We ran HSE06 on the (10-10) surface of CsVI3 [P63/mmc] (20.7 Å film) (remark: not the ground state) and found that its electron affinity is 1.70 eV.

We ran HSE06 on the (100) face of perovskite SrHfS3 [Pnma] (14.1 Å slab) and found that its mean distance to the nearest neighbour is 2.551 Å, its distance between the film's outermost nuclei is 13.12 Å and its shortest distance between two atoms is 2.339 Å.

When a Cd_Cu center in CuNO3 [R-3c] (1/8 substitution) is calculated with MS1, the calculated gap between filled and empty levels is 0.000 eV.

When a P_C center (next to 4 Si) in SnSi5C6 [C222] (1/12 substitution) is calculated with PET-MAD-S 1.6 (machine-learned potential), the substitution energy is 1.06 eV.

When the (110) surface of Zr2VN2 [C2/m] (12.3 Å film) is calculated with r2SCAN, the mean distance to the nearest neighbour is 2.046 Å, the distance between the film's outermost nuclei is 11.82 Å and the shortest distance between two atoms is 1.881 Å.

When the (010) face of B2O3-II (9.2 Å slab) is calculated with HSE06, the calculated band gap is 8.46 eV. Experiment gives bulk B2O3 (α, hexagonal, P3121) a band gap of 9.0 eV.

When the (101) face of NbPt3Al2 [P4/mmm] (5.5 Å slab) is calculated with HSE06, the work function is 4.57 eV.

We ran r2SCAN on K2SBr5Cl [I4mm] and found that its volume is 29.9 Å³/atom.

When Y3Co3In [Cmcm] is calculated with r2SCAN+rVV10, the density of states within about 0.4 eV of the Fermi level is 0.835 states/eV per atom, the spin polarisation near the Fermi level is -25.63 % and the largest spin moment on one atom is 1.277 μB.

We ran rev-vdW-DF2 on Ti2Pt [I4/mmm] (remark: doubtful: it includes the strain energy of another functional's geometry) and found that its energy of formation is -0.73 eV/atom.

We ran HISS on a (100) slab of BaRh2GeP (approx. thickness 8 Å, Ir instead of the outermost Rh) and found that its density of states within about 0.2 eV of the Fermi level is 0.426 states/eV per atom.

We ran HSE06 on an Al_In center (site 1 of 8) in In4P3Sb [P1] (1/16 substitution) (remark: doubtful: it includes the strain energy of another functional's geometry) and found that its substitution energy is -0.41 eV.